First-principles data

tetragonal SrIrCoSi₂(100) (I4̄m2) (film thickness 6.0 Å) was studied in r2SCAN, where its density of states within about 0.2 eV of the Fermi energy equals 0.542 states/eV per atom.